DFT results

SiHF* dissociation to SiF* + H* over the Ru/Si-terminated CsCl-type RuSi(110) slab | r²SCAN+rVV10//rev-vdW-DF2 (remark: the same calculation in rev-vdW-DF2 missed its lab check) | activation barrier from the adsorbed reactant: 0.63 eV